Formula & Space group & Functional & Remark & Energy of formation [eV/atom] & experiment \\
\hline
Ge$_{2}$Bi$_{2}$TeSe$_{5}$ & Cm & rVV10 & - & -0.28 & - \\
beryllium sulfide (BeS) & P$\bar{3}$m1 & MACE-MPA-0+D3(BJ) (machine-learned potential) & - & -1.03 & BeS (F-43m): formation enthalpy -55.8 kcal/mol (298 K) \\
CaAgSi$_{3}$ & I4mm & r²SCAN & - & -0.14 & - \\
AuFeI4 & I-4 & HSE06 & not the ground state; doubtful: it includes the strain energy of another functional's geometry & -0.40 & - \\
Mn4STe3 & R3m & PET-OMat-S (machine-learned potential) & not the ground state & -0.15 & - \\
EuAl$_{2}$GaSi & I4mm & PBEsol & - & -0.42 & - \\
AgYTe$_{2}$ & R3m & HSE06 & - & -0.91 & - \\
BaAgGa$_{3}$ & I4mm & optB88-vdW & - & -0.45 & - \\